Calculated properties

diamond (carbon), divacancy, charge -1, spin 1/2, about Cs symmetry, nucleus: C with 3 C at 1.50 Å, 2.64 Å from the atom with the most spin by hybrid DFT (HSE06) (remark: may be spin-contaminated) → carbon-13 contact hyperfine coupling 258 MHz, anisotropic ¹³C HFC A_aniso (A∥ = A_iso + 2A_aniso) 45.5 MHz, atomic spin population (Voronoi partitioning) 0.438 electrons, integrated s spin density inside the atomic PAW sphere 0.043 electrons, p contribution to the site's PAW-sphere spin magnetisation 0.251 electrons
4H-silicon carbide (P63mc), palladium substituting for silicon, 4H polytype, charge -1, spin 3/2, on the hexagonal site of Si, about C3v symmetry, nucleus: C with 4 Si at 1.88 to 1.89 Å, 4.77 Å from the atom with the most spin, mean of 3 alike by PBEsol on HSE06 geometries → carbon-13 contact hyperfine coupling 5.36 MHz, anisotropic ¹³C HFC A_aniso (A∥ = A_iso + 2A_aniso) 1.03 MHz, atomic spin population (Voronoi partitioning) 0.029 electrons
cubic indium phosphide (F-43m), cadmium substituting for indium neighboring carbon substituting for phosphorus, charge -1, spin 1/2, about C3v symmetry, nucleus: C with 3 In at 2.23 Å, part of the defect and with the most spin by DD-PBE0 on HSE06 geometries → carbon-13 contact hyperfine coupling 62.0 MHz, anisotropic ¹³C HFC A_aniso (A∥ = A_iso + 2A_aniso) 48.5 MHz, atomic spin population (Voronoi partitioning) 0.623 electrons